Si on In's site next to a vacancy of In in zinc-blende InP in F-43m (charge -2, Cs symmetry, atom: the defect's Si, with 4 P as neighbours) was studied in DFT (r2SCAN) (remark: further local modes may be missing), where its on-site force constant (stiffest axis, with all other atoms held) equals 13.6 eV/Å², its on-site force constant (middle axis, with all other atoms held) equals 10.8 eV/Å² and its on-site force constant (softest axis, with all other atoms held) equals 10.6 eV/Å².
Zn<sub>Al</sub> in corundum (Al<sub>2</sub>O<sub>3</sub>) (charge state -1) was studied in DFT (r2SCAN), where its displacement of Zn from the lattice site equals 0.17 Å.
Within PW6B95-D3(BJ)//ωB97X-D3(BJ), the RhClF<sub>5</sub>···SiH<sub>2</sub>ClF product complex formed by gas-phase ligand exchange between RhF<sub>6</sub> and SiH<sub>2</sub>Cl<sub>2</sub> (multiplicity = 4) (remark: not checked against measurements) is found to have an enthalpy at 298 K relative to the separated reactants of -173.9 kJ/mol.
the gas-phase reaction Al(CH3CH(CH2)CH3)2Cl → Al(CH3CH(CH2)CH3)Cl + CH3CH(CH2)CH3 was studied in rev-vdW-DF2//PBE0-D3(BJ) (remark: not checked against measurements), where its reaction enthalpy at 298 K equals 304.4 kJ/mol.
A surface Ni atom (bonded to 4 Si, and to C of the adsorbate; 0.3 Å above the adsorbate-free surface's top heavy atom) beside reacted Ni(CO)4 (split into C3NiO3 (on Ni and Si) and CO (on Ni)) on bare NiSi(010), in the setting Pnma, whose b is the shortest axis (coverage 0.89 per nm²) was studied in r²SCAN ΔSCF on r²SCAN+rVV10 geometries (remark: its lab check passed, but had no case like this; the thin slab distorts; the surface is metastable, as it has a lower form; other products may be lower), where its core-level Ni 2p3/2 binding-energy shift (relative to the substrate's own line) equals -0.08 eV, its initial-state part of the Ni 2p3/2 shift (relative to the substrate's own line) equals -0.07 eV and its final-state (screening) part of the Ni 2p3/2 shift (relative to the substrate's own line) equals -0.01 eV.
An O atom (bonded to 2 In and 2 Zn; 2.73 Å from the defect) at interstitial H (charge -1; as H on metal; nearest metals Zn at 1.6 Å, Zn at 2.0 Å, Zn at 2.5 Å, Zn at 2.7 Å and Zn at 3.1 Å) in amorphous In-Ga-Zn oxide (In:Ga:Zn = 1:1:4) was studied in LAK on r²SCAN geometries (remark: such values missed their lab check; a learned potential made the glass; usually not the lowest form at this charge), where its quadrupole coupling C_Q of ¹⁷O equals -2.03 MHz.
Within hybrid DFT (HSE06), LiB in P6<sub>3</sub>/mmc (relaxed using the r2SCAN functional) (remark: the lattice has imaginary phonons at 295 K in one or more functionals) is found to have a mean Fermi velocity of 9.45 ×10⁵ m/s.
layered hexagonal phase of AlN containing zinc at 33.3% and tantalum at 16.7% of the cation sites, constrained to stay flat (fully relaxed Al<sub>24</sub>Zn<sub>16</sub>Ta<sub>8</sub>N<sub>48</sub> supercell, one special quasi-random structure) was studied in DFT (PBEsol) (remark: not checked against measurements), where its energy relative to the wurtzite phase equals 102.9 meV per formula unit.
siloxane-bridged α-quartz SiO<sub>2</sub>(0001) with 7.0 HF/nm² adsorbed on the bare surface (surface area of 1.44 nm² per cell) was studied in r²SCAN+rVV10 (remark: a rebuilt layer, which a real surface needn't reach), where its shift of the vacuum level from the unmodified surface (against the potential deep in the slab) equals -0.37 eV.
the gas-phase dissociation Si(NH2)(NMe2) → Si(NH2) + NMe2 was studied in CCSD(T)//ωB97X-D3(BJ) (remark: not checked against measurements), where its bond dissociation energy at 0 K equals 3.79 eV.
Within LC-ωPBE-D3(BJ)/SMD//B3LYP-D4, the aqueous cleavage of the Si-H bond of Si-H on the dimer of a nine-atom cage cut from Si(100) and capped with H (a cluster model of silicon) by HF2⁻ (3 additional explicit H₂O, etchant at 1 mol L⁻¹, alternative pathway (direct, no adduct) rather than the lowest found) (remark: this method missed its lab check) is found to have a Gibbs energy barrier at 25 °C (largest rise from the reactants or any minimum reached first) of 130.9 kJ/mol.
The reaction C5H7O2* + NH3 → Hacac + NH2* at a full inhibitor layer of acetylacetone (enol) (bound by Hacac → C5H7O2* + ½ H2; 2.7 per nm²) on bare Cu(111) surface (A = 1.48 nm², P = 10 Pa) was studied in transition-state theory on optB88-vdW//r²SCAN+rVV10 (remark: r2SCAN+rVV10 missed its lab check on layers' densities and losses; other bonds change too), where its log10 of the reverse rate constant in s⁻¹ (250 °C) equals 11.8, its Arrhenius activation energy of desorption of the gaseous product (250 °C) equals 0.56 eV, its log10 of the rate constant of desorption of the gaseous product in s⁻¹ (250 °C) equals 11.6 and its log10 of the reaction probability per collision (250 °C) equals -7.0.
Within transition-state theory on r²SCAN+rVV10, the reaction O-H* + Hf(OtBu)4 → O-Hf(OtBu)3* + tBuOH (Hf(OtBu)4 = tetrakis(tert-butoxo)hafnium) on OH-terminated amorphous TiO<sub>2</sub> (4.1 OH nm⁻²) (A = 1.46 nm², P = 10 Pa) (remark: this method missed its lab check on sticking probabilities; an upper limit; crowded by its periodic images; no saddle was found; one patch of a glass that a learned potential made; the path is probably at a poor site) is found to have a log10 of the net rate per site in s⁻¹, ignoring competing reactions (150 °C) of 4.0, a log10 of the net rate per site in s⁻¹, ignoring competing reactions (250 °C) of 4.0, a log10 of the net rate per site in s⁻¹, ignoring competing reactions (350 °C) of 4.0 and a log10 of the net rate per site in s⁻¹, ignoring competing reactions (450 °C) of 4.0.
Within rev-vdW-DF2, the elementary step Al(C<sub>2</sub>H<sub>5</sub>)<sub>3</sub>* → Al(C<sub>2</sub>H<sub>5</sub>)<sub>2</sub>* + C<sub>2</sub>H<sub>5</sub>* over the Al termination of θ-CuAl<sub>2</sub>(001) in the presence of 6.2 preadsorbed C<sub>2</sub>H<sub>5</sub> species per nm² (in-plane cell area 1.46 nm²) (remark: this method missed its lab check on clean surfaces' barriers; the surface itself rearranges; the layer rearranges into a higher form than its reference, and a lower one may exist) is found to have an activation barrier from the adsorbed reactant of 2.24 eV and an energy of the transition state relative to the gas-phase reactant of 1.63 eV.
Within r²SCAN+rVV10//rev-vdW-DF2, the reaction CCHCHCHCCC* → CCHCHCHC* + C2* on Al/Co-terminated CoAl(110) (remark: not checked against measurements; the energy of spin polarization is rev-vdW-DF2's; the program warned about an electronic state; the slab's lower magnetic state isn't used) is found to have a reaction energy (each species adsorbed separately) of -0.68 eV.
Within ωB97M-V/SMD//B3LYP-D4, the second intermediate in the aqueous cleavage of the In-O bond of In(OH)2(H2O)-OIn(OH)2(H2O) (a cluster model of In2O3) by H2O2 (keeping its O-O bond) (3 further explicit waters, etchant at 1 mol/L, a path on which the metal first binds the new group; at this point: with the bond whole and a new group other than water on the metal) is found to have a In-O Wiberg bond order (bond to the leaving group) of 0.35, an intrinsic atomic orbital charge on the central In of 1.56 e and an intrinsic atomic orbital charge on the leaving O of -0.91 e.
Within r²SCAN+rVV10, one Kr atom in Si<sub>27</sub>C<sub>18</sub>O<sub>45</sub>H<sub>54</sub> model of porous organosilicate glass (SiCOH) with two methyls for every three silicon atoms (energetically preferred site in one glass model, centered 3.05 Å from the nearest atom of the unperturbed network, closest approach Kr–H at 3.11 Å) (remark: not checked against measurements; the glass is a bond-switching model) is found to have a solution energy (from the free gas, negative if bound) of -0.22 eV and a zero-point correction to the solution energy of 0.01 eV.
Within rev-vdW-DF2, the reaction SiFI* → SiF* + I* on Si-terminated hexagonal MoSi2(10-11) (remark: the surface itself rearranges) is found to have a Si-I distance in the transition state (breaking bond) of 3.26 Å, a magnitude of the transition state's imaginary frequency (rigid slab) of 67 cm-1, a net Bader charge on the adsorbate in the transition state of -0.31 e and a zero-point correction to the forward barrier of -0.01 eV.
Ir(CH<sub>2</sub>CHCH) adsorbed on the Ir(111) surface was studied in rev-vdW-DF2, where its net Bader charge on the adsorbate equals 0.01 e, its work function change on adsorption (one adsorbate per 1.03 nm²) equals -0.86 eV and its highest harmonic wavenumber of the adsorbate equals 3088 cm-1.
dissociation of adsorbed CH into adsorbed C and H atoms on the Co/Si-terminated CoSi(100) surface was studied in harmonic transition-state theory on RPBE//rev-vdW-DF2, where its log10 of the forward rate constant in s⁻¹ (200 °C) equals -5.2, its log10 of the forward rate constant in s⁻¹ (300 °C) equals -1.9 and its log10 of the forward rate constant in s⁻¹ (400 °C) equals 0.4.
Within ωB97M-V//ωB97X-D3(BJ), gaseous LuI2 (name: lutetium diiodide) is found to have a Lu 6s share of the extra electron's orbital in the relaxed anion of 65 %, a Lu 5d share of the extra electron's orbital in the relaxed anion of 19 %, a I 5p share of the extra electron's orbital in the relaxed anion of 6 %, a share of the extra electron's orbital in the relaxed anion that lies outside the free atoms' occupied shells of 11 % and a root-mean-square radius of the extra electron's orbital in the relaxed anion of 2.3 Å.
Within LAK on r²SCAN geometries, an In atom (bonded to 5 O; 3.99 Å from the defect) at interstitial H (charge +1; as a hydroxyl; nearest metals Zn at 2.5 Å, In at 2.6 Å, In at 2.7 Å, In at 2.9 Å and In at 3.2 Å) in amorphous phase of In-Ga-Zn-O with 2:1:1 cation stoichiometry (remark: such values missed their lab check, which had only other elements; a learned potential made the glass) is found to have a quadrupole coupling C_Q of ¹¹⁵In of -193 MHz.
SrTiO<sub>3</sub> (perovskite, 4 f.u.) with N-for-O substitution (×2) and O vacancy (×1) (most favorable arrangement found, P1 symmetry, no external stress) was studied in r²SCAN+rVV10 (remark: not checked against measurements), where its mean bond length of Sr equals 2.719 Å, its shortest bond of Sr equals 2.527 Å, its effective coordination number of Sr equals 9.8, its largest displacement of Sr from its ideal site equals 0.18 Å, its mean bond length of Ti equals 1.930 Å and its shortest bond of Ti equals 1.780 Å.
Within r²SCAN+rVV10, 1,3-dimethylimidazol-2-ylidene adsorbed on Si(100)-(2×1), with one H on each dimer atom (non-dissociative adsorption, θ = 0.85 nm⁻²) is found to have a shortest nonbonded distance from adsorbate C to surface Si of 3.50 Å.
H transfer to the surface, AlH<sub>3</sub>(N(CH<sub>3</sub>)<sub>3</sub>)* → AlH<sub>2</sub>(N(CH<sub>3</sub>)<sub>3</sub>)* + H*, on Rh(111) was studied in RPBE//rev-vdW-DF2 (remark: this method puts whole depositions too far uphill), where its reaction energy (each species adsorbed separately) equals -0.09 eV.
Within LAK on r²SCAN geometries, a Ga atom (bonded to 4 O; 2.87 Å from the defect) at an O vacancy (charge +2; the missing O was bonded to 1 Ga and 2 Zn; nearest metals Zn at 2.0 Å, Zn at 2.0 Å, Ga at 2.6 Å, Ga at 2.9 Å and In at 3.7 Å) in InGaZnO<sub>4</sub> in the amorphous state (remark: such values missed their lab check; a learned potential made the glass; includes a lasting rearrangement of the glass) is found to have a quadrupole coupling C_Q of ⁷¹Ga of -25.6 MHz.
Within HSE06 on r²SCAN geometries, an O atom (bonded to 3 In and 1 Ga; 2.94 Å from the defect) at an O vacancy holding one H (charge -1; as H on metal; the missing O was bonded to 1 In and 2 Ga; nearest metals Ga at 1.9 Å, Ga at 2.0 Å, In at 2.2 Å, In at 3.1 Å and Ga at 3.2 Å) in amorphous ternary oxide containing indium and gallium in a mole ratio of 1 to 1 (remark: such values missed their lab check; a learned potential made the glass; it may ionize in a larger cell; metals trap two of the electrons, and in HSE06 such forms are almost never as stable as charge +1) is found to have a quadrupole coupling C_Q of ¹⁷O of 2.29 MHz.
Within ωB97X-D3(BJ), the prereaction complex for gas-phase formation of Al(CH<sub>3</sub>O)(CH<sub>3</sub>)<sub>2</sub> and CH<sub>4</sub> from Al(CH<sub>3</sub>)<sub>3</sub> and CH<sub>3</sub>OH by protonolysis (total electron spin 0) is found to have a Al-C distance (bond that the reaction breaks) of 1.97 Å, a Al-C Mayer bond order (bond that the reaction breaks) of 1.03, a H-O distance (bond that the reaction breaks) of 0.97 Å, a H-O Mayer bond order (bond that the reaction breaks) of 0.94, a Al-O distance (bond that the reaction forms) of 2.02 Å and a Al-O Mayer bond order (bond that the reaction forms) of 0.41.
Within DFT (PBEsol), amorphous-phase Al<sub>3</sub>Hf (formed by rapid cooling of the melt) (remark: a learned potential made the glass) is found to have a shortest distance from Hf to the nearest Hf of 2.90 Å, a shortest distance from Hf to the nearest Al of 2.60 Å and a shortest distance from Al to the nearest Al of 2.43 Å.
A Cl atom (bonded to Mo, and to Ti of the surface; accepting an H bond from O; one of 2 alike) of intact adsorbed MoCl5 on TiN(111), with a full layer of O in the places of the next N, and H on one O in three (coverage 1.08 per nm²) was studied in r²SCAN on r²SCAN+rVV10 geometries (remark: an idealized termination; may be in another magnetic state; a bond of the surface opens), where its Bader charge of Cl (ground state) equals -0.61 e, its Bader charge of Cl (with the core hole, counting its charge) equals 0.00 e, its adsorbate's gain of Bader electrons with the core hole (which overstates the charge transfer) equals 0.70 and its range of the initial-state Cl 2p3/2 shifts over the like atoms (highest less lowest) equals 0.06 eV.
the gas-phase DEA channel AlCl₂(OH₂) + e⁻ → AlCl(OH₂)⁻ (as loosely bound fragments) + Cl was studied in ωB97M-V//ωB97X-D3(BJ) (remark: not checked against measurements), where its thermochemical threshold energy at 0 K equals 3.26 eV.
F⁻-mediated splitting of Sn(OH)<sub>3</sub>-OSn(OH)<sub>3</sub> (SnO<sub>2</sub> model cluster) at its Sn–O bond under aqueous conditions (4 addl. explicit H2O, 1 M etchant, alt. path (not lowest found), ligand association at the metal first) was studied in r²SCAN-D4/SMD//B3LYP-D4 (remark: this method missed its lab check; the metal has fewer neighbors than in many solids, so may react far more easily than its film; the metal may hold too few waters; ωB97M-V's barriers on metals are below measured ones; forms with a further bridge, which can be much lower, were left out), where its Gibbs energy barrier at 25 °C (largest rise from the reactants or any minimum reached first) equals 50.9 kJ/mol.